DFT results

Compound	Space group	Case	Theory	Result
AcK3Br6	C2/m, monoclinic	-	r2SCAN0	cell volume per atom 41 A^3/atom
BHS	P2_13, cubic	start: r²SCAN	G₀W₀@r2SCAN	smallest direct quasiparticle gap from G0W0 on top of r2SCAN 5.32 eV; difference between the direct and fundamental band gaps (G0W0 from r2SCAN) 0.06 eV